First-principles data

compound & symmetry & case & functional & remark & DD-RSH-CAM ionization potential [eV] & DD-RSH-CAM electron affinity [eV] \\
\hline
(0001) CsK2HoP2O8 surface & P-3m1 & - & DD-RSH-CAM, as a correction to r2SCAN+rVV10 & 4f levels left out & 8.17 & -1.21 \\
MgGa2SnN4 & Pc & (210) surface & DD-RSH-CAM, as a correction to r2SCAN+rVV10 & - & 6.39 & 3.38 \\
(01-12) SnCaF6 surface & R-3 & - & DD-RSH-CAM, as a correction to r2SCAN+rVV10 & - & 14.99 & 2.28 \\
ThSiO4 & P21/c & (011) surface & DD-RSH-CAM, as a correction to r2SCAN+rVV10 & - & 9.17 & 0.47 \\